Simulation summary

Task: estimate the r²SCAN result for LuCo4B (P6/mmm) (remark: the magnetic order is undecided).
Answer: magnetic moment per atom 0.8 μB/atom
In experiments on LuCo4B (P6/mmm), the saturation moment per atom is 0.357 μB.

Task: estimate the r²SCAN result for TiBeB (P6₃/mmc).
Answer: magnetic moment per atom 0.0 μB/atom

Q: What does r2SCAN+rVV10 give for LiLuO₂ (R-3m)?
A: The magnetic moment per atom is 0.0 μB/atom.

Q: What does HSE06 give for RbKSn₂Bi₂ (P3m1)?
A: The magnetic moment per atom is 0.0 μB/atom.

Q: What does r²SCAN give for Co5H (P-3m1)?
A: The magnetic moment per atom is 1.5 μB/atom.

Task: estimate the r²SCAN result for Cs₂AgAs (Cmcm).
Answer: magnetic moment per atom 0.0 μB/atom

Q: What does r2SCAN+rVV10 give for CaTiO2(OH)2 (Fdd2)?
A: The magnetic moment per atom is 0.0 μB/atom.

Q: What does r2SCAN+rVV10 give for Zn(OH)₂ (P2₁2₁2₁)?
A: The magnetic moment per atom is 0.0 μB/atom.

Q: What does r²SCAN give for Sm₂O₂Se (P-3m1) (remark: 4f moments left out)?
A: The magnetic moment per atom is 0.0 μB/atom.

Task: estimate the r²SCAN result for RbMnTe₂ (I-4m2).
Answer: magnetic moment per atom 1.0 μB/atom

Task: estimate the r2SCAN+rVV10 result for Ca₂MgNi₃ (P6₃/mmc).
Answer: magnetic moment per atom 0.0 μB/atom

Task: estimate the GGA-PBE result for Y₂Ta₇Ir₃B₈ (Pmmm).
Answer: magnetic moment per atom 0.0 μB/atom

Task: estimate the r²SCAN result for URh₂GaSi (P4/nmm).
Answer: magnetic moment per atom 0.0 μB/atom

Task: estimate the r2SCAN+rVV10 result for LaBO₂F₂ (C2).
Answer: magnetic moment per atom 0.0 μB/atom

Q: What does r²SCAN give for RuBe₂ (P-62m)?
A: The magnetic moment per atom is 0.0 μB/atom.

Task: estimate the r²SCAN result for LaSe2 (P21/c).
Answer: magnetic moment per atom 0.0 μB/atom

Q: What does r2SCAN+D4 give for HfMoO₄(TeO₃) (P-1)?
A: The magnetic moment per atom is 0.0 μB/atom.

Task: estimate the r²SCAN result for KLu(SeO4)2 (R-3).
Answer: magnetic moment per atom 0.0 μB/atom

Task: estimate the GGA-PBE result for KZnSb (P6₃/mmc).
Answer: magnetic moment per atom 0.0 μB/atom

Q: What does r2SCAN+rVV10 give for KFe2Se3 (Cmcm)?
A: The magnetic moment per atom is 0.0 μB/atom.

Q: What does r²SCAN give for SrLaVTcO₆ (P2₁)?
A: The magnetic moment per atom is 0.1 μB/atom.

Q: What does GGA-PBE give for Na₂MnVO₄ (Pc)?
A: The magnetic moment per atom is 0.5 μB/atom.

Q: What does r2SCAN+U+rVV10 give for Tl₃Ni₂MnCl₉ (R3m)?
A: The magnetic moment per atom is 0.0 μB/atom.

Q: What does GGA-PBE give for perovskite HoScO₃ (remark: 4f moments left out)?
A: The magnetic moment per atom is 0.0 μB/atom.

Task: estimate the r²SCAN result for BaNiTiSeS₂ (Cmcm).
Answer: magnetic moment per atom 0.0 μB/atom

Q: What does r²SCAN give for Li₄Cu₂PdO₅ (Pmmm)?
A: The magnetic moment per atom is 0.0 μB/atom.

Task: estimate the r2SCAN+U result for spinel CoRh₂O₄.
Answer: magnetic moment per atom 0.0 μB/atom

Q: What does GGA-PBE give for MnFeCo₂P₂ (P2₁/m)?
A: The magnetic moment per atom is 0.8 μB/atom.

Q: What does r2SCANh give for HgSO4 (I-4)?
A: The magnetic moment per atom is 0.0 μB/atom.

Q: What does r2SCAN+U give for MnO(SO₄) (Pnma)?
A: The magnetic moment per atom is 0.0 μB/atom.

Q: What does r2SCAN+rVV10 give for K₂Te₅ (Cmcm)?
A: The magnetic moment per atom is 0.0 μB/atom.

Task: estimate the r²SCAN result for KLiCoS₂ (P2₁/c).
Answer: magnetic moment per atom 0.0 μB/atom